DFT results

With SOGGA, we obtain for NbAu$_{4}$ in No. 139 a DOS near E$_{F}$ (about ±0.2 eV) of 0.508 states/eV per atom. With PBEsol, we obtain for a (11-20) film of SrPtAs (about 11 Å thick (on the ordered crystal's own axes), with Ca for the outermost Sr) a DOS near E$_{F}$ (about ±0.2 eV) of 0.535 states/eV per atom.